Calculated properties

1. Ti<sub>8</sub>CoCu<sub>3</sub> (P4/mmm): r²SCAN d ln μ/d ln V of the magnetic moment μ 2.37, modulus of hydrostatic compression 136 GPa
2. CaZnGa (P-6m2): r²SCAN average Bader volume of Ca 14.1 Å^3, average Bader volume of Zn 22.9 Å^3, average Bader volume of Ga 26.4 Å^3
3. BaCeTi<sub>2</sub>O<sub>5</sub> (P4/mmm): r2SCAN+U resistivity × MFP, worst axis 88.8 ×10⁻¹⁶ Ω m²
4. BaAg4Zn2 (I4/mmm): r²SCAN V<sub>zz</sub>(Zn) 0.38 ×10²¹ V/m², EFG asymmetry (Zn) 0.00, size of the Zn NMR quadrupolar coupling C<sub>Q</sub> 1.11 MHz, frequency of the uppermost Zn NQR line 0.332 MHz